DFT results

* 4H-SiC/SiO₂ heterostructure formed on the polar faces, added C atom (bonded to 1 C at 1.25 Å and 2 Si at 1.88 to 1.99 Å; 4.2 Å into the 4H-SiC from the interface at the Si face (0001) of 4H-SiC) at interstitial C (charge +2; 4.2 Å into the 4H-SiC from the interface at the Si face (0001) of 4H-SiC) in a stack: hybrid DFT (HSE06) (remark: one small model of the interface) ground-state IAO charge of C -0.26 e
* Al₂O₃ on a 4H-SiC(0001) substrate, C atom (bonded to 3 Si at 1.84 to 1.85 Å; 0.0 Å from the defect's centre; 1.1 Å into the 4H-SiC from the interface at the C face (000-1) of 4H-SiC) at a C dangling bond (backed by three Si) (charge 0; spin moment 1 μB; 1.1 Å into the 4H-SiC from the interface at the C face (000-1) of 4H-SiC) in a stack: hybrid DFT (HSE06) (remark: one small model of the interface) ground-state IAO charge of C -0.82 e